{"compound": "MnV2S6", "space_group": "C2/m", "system": "2D form, 1 ML", "method": "r2SCAN+D3(BJ)", "remark": "doubtful", "workfunction [eV]": 5.57}
{"compound": "VPtGa", "space_group": "I4mm", "system": "(110) surface, 7.8 Å film", "method": "HSE06", "workfunction [eV]": 4.39}
{"compound": "Ca5Ag", "space_group": "P4/mmm", "system": "(110) surface, 10.6 Å film", "method": "HSE06", "workfunction [eV]": 2.82}
{"compound": "ThFe2Ge2", "space_group": "I4/mmm", "system": "(1 0 1) surface plane, t_film = 7.5 Å", "method": "rVV10", "remark": "doubtful: the cells may differ in a second way, such as a distortion that only some of them made, so their differences needn't come from the stated change", "workfunction [eV]": 4.61}
{"compound": "Sc5As4Se", "space_group": "I4/m", "system": "(1 1 0) surface plane, t_film = 12.1 Å", "method": "HSE06", "workfunction [eV]": 3.66}
{"compound": "Mg2Pd2In3", "space_group": "C2/m", "system": "(1 0 0) surface plane, t_film = 9.1 Å", "method": "HSE06", "workfunction [eV]": 3.92}
{"compound": "AuCu3", "space_group": "Pmmm", "system": "(1 1 0) surface plane, t_film = 6.4 Å", "method": "r²SCAN", "workfunction [eV]": 4.96}
{"compound": "PtSbAs", "space_group": "P21/c", "system": "(001) surface, 6.3 Å film", "method": "TM", "workfunction [eV]": 4.87}
{"compound": "Heusler HfNi2Ga", "system": "(1 1 0) surface plane, t_film = 8.5 Å", "method": "GGA-PBEsol", "workfunction [eV]": 4.11}
{"compound": "Zr2Sb", "space_group": "I4/mmm", "system": "(1 0 0) surface plane, t_film = 4.1 Å", "method": "r²SCAN", "workfunction [eV]": 3.63}
{"compound": "Mn3Fe3Ni4", "space_group": "P4/mmm", "system": "(1 1 0) surface plane, t_film = 5.2 Å", "method": "HISS", "workfunction [eV]": 4.11}
{"compound": "HfAu4Ga", "space_group": "Cmmm", "system": "(1 0 0) surface plane, t_film = 9.8 Å", "method": "r²SCAN", "workfunction [eV]": 4.89}
{"compound": "Mn2Ge", "space_group": "P-62m", "system": "(10-10) surface plane, t_film = 16.7 Å", "method": "GGA-PBEsol", "workfunction [eV]": 4.32}
{"compound": "HfNbTi2C4", "space_group": "Cm", "system": "(010) surface, 6.3 Å film", "method": "HSE06", "workfunction [eV]": 3.28}
{"compound": "Zr2S3", "space_group": "C2/m", "system": "(010) surface, 21.4 Å film", "method": "LDA", "workfunction [eV]": 4.40}
{"compound": "BaZn2AlGe", "space_group": "I4mm", "system": "(1 0 0) surface plane, t_film = 13.3 Å", "method": "BLYP", "workfunction [eV]": 2.96}
{"compound": "ScAu2Si", "space_group": "Cmcm", "system": "(0 0 1) surface plane, t_film = 3.5 Å", "method": "HSE06", "workfunction [eV]": 4.46}
{"compound": "PtAu", "space_group": "P63/mmc", "system": "(10-10) surface, 14.5 Å film", "method": "HISS", "workfunction [eV]": 5.55}
{"compound": "TiTaNbRu3", "space_group": "P4mm", "system": "(1 1 0) surface plane, t_film = 8.6 Å", "method": "vdW-DF2", "workfunction [eV]": 4.39}
{"compound": "ScFeAl2", "space_group": "P4/mmm", "system": "(1 1 0) surface plane, t_film = 6.2 Å", "method": "r2SCAN+rVV10", "workfunction [eV]": 3.94}
{"compound": "MnZrS3", "space_group": "P21/m", "system": "(100) surface, 13.9 Å film", "method": "optB86b-vdW", "workfunction [eV]": 5.12}
{"compound": "Sc2Pd2Sn", "space_group": "R-3m", "system": "(0001) surface plane, t_film = 4.9 Å", "method": "LDA", "remark": "doubtful", "workfunction [eV]": 3.17}
{"compound": "VRh8", "system": "(100)-cut slab, approx. thickness: 8 Å, orientation: {110} (parent cubic basis), substitution: Co for outermost Rh", "method": "GGA-PBEsol", "remark": "doubtful", "workfunction [eV]": 4.53}
{"compound": "K2MgCoH6", "space_group": "P-3m1", "system": "(11-20) surface plane, t_film = 5.7 Å", "method": "r²SCAN", "workfunction [eV]": 2.53}
{"compound": "YNi2Sb2", "system": "(100) film, about 9 Å thick (on the ordered crystal's own axes), with Cu for the outermost Ni", "method": "HSEsol", "workfunction [eV]": 4.39}
{"compound": "Sr6Sb3O2", "system": "(101)-cut slab, with a thickness of about 15 Å, orientation given in the ordered crystal's own axes", "method": "vdW-DF2", "remark": "doubtful", "workfunction [eV]": 2.71}
{"compound": "Ru2CuAl3", "space_group": "P4/nmm", "system": "(1 0 0) surface plane, t_film = 6.3 Å", "method": "HSE06", "workfunction [eV]": 4.85}
{"compound": "Y5RuCu4", "space_group": "P4/mmm", "system": "(1 0 1) surface plane, t_film = 10.0 Å", "method": "r2SCAN+SOC", "workfunction [eV]": 3.43}
{"compound": "MgCu4P2", "system": "(001)-cut slab, ~9 Å thick, indexed on the ordered crystal's axes, outermost Mg replaced by Cd", "method": "r²SCAN", "workfunction [eV]": 4.73}
{"compound": "Y2ScCu3", "space_group": "P4/mmm", "system": "(1 0 1) surface plane, t_film = 15.9 Å", "method": "r²SCAN", "workfunction [eV]": 3.39}
{"compound": "ScAu4", "space_group": "I4/m", "system": "(0 0 1) surface plane, t_film = 4.0 Å", "method": "r2SCAN+SOC", "workfunction [eV]": 4.48}
{"compound": "CoAuAgSn2", "space_group": "P3m1", "system": "(11-20) surface plane, t_film = 6.5 Å", "method": "HSE06", "remark": "doubtful: the cells may differ in a second way, such as a distortion that only some of them made, so their differences needn't come from the stated change", "workfunction [eV]": 4.37}